First-principles data

1. Pb₄AuRb₃ (Pmmn, orthorhombic): r²SCAN mass per unit volume 6.41 g cm⁻³, ΔE vs. competing phases -36 meV/atom, atomisation energy per atom 2.48 eV atom⁻¹
2. Ga₂Zr₅C₃ (R3̄m, rhombohedral): r²SCAN mass per unit volume 6.46 g cm⁻³, ΔE vs. competing phases 16 meV/atom, atomisation energy per atom 6.58 eV atom⁻¹, N(E_F) 0.26 per eV per atom
3. Al6C3N2 (R-3m): r²SCAN mass per unit volume 3.04 g cm⁻³, ΔE vs. competing phases 101 meV/atom, atomisation energy per atom 5.54 eV atom⁻¹ [lab value: density = 3.04 g/cm³]
4. V₂Y₂O₇ (Fd3̄m, cubic): r2SCAN+rVV10 mass per unit volume 5.25 g cm⁻³, ΔE vs. competing phases 39 meV/atom, atomisation energy per atom 6.81 eV atom⁻¹, N(E_F) 0.09 per eV per atom